First-principles data

* O2 adspecies on the Si termination of Mo3Si(110): detailed balance with unit sticking on r2SCAN+rVV10//rev-vdW-DF2 (remark: the same calculation in rev-vdW-DF2 missed its lab check on binding energies) log10 of the desorption rate constant in s⁻¹ at 200 °C -8.0, log10 of the desorption rate constant in s⁻¹ at 300 °C -3.8, log10 of the desorption rate constant in s⁻¹ at 400 °C -0.8
* alpha-molybdenum digermanide, r²SCAN geometry, b < a < c setting: LAK ⟨vF⟩ 3.56 ×10⁵ m/s
* hydroxylated α-Al2O3(0001) surface with 15.3 bridging OH groups per nm², band of the bend of OH bonded to two Al (the 4th highest in wavenumber of 4 such; 4 modes per cell) at the reacting site before the step O-H* + O-MoF5* → (O)2MoF4* + HF (earlier: MoF6 binds at O-H and loses F as HF), cell covering 1.4 square nanometres: r2SCAN+rVV10 (remark: such values missed their lab check in r2SCAN+rVV10; less sure, as it couples to atoms that were held) harmonic freq. (intensity-weighted avg.) 678 cm^-1
* wurtzite AlN co-doped with Ga (8.33% of cation sites) and Gd (8.33% of cation sites), fully relaxed Al40Ga4Gd4N48 supercell, one special quasi-random structure: HSE06 hybrid DFT (remark: the same calculation in r2SCAN+rVV10 missed its lab check) k_t² 7.0 %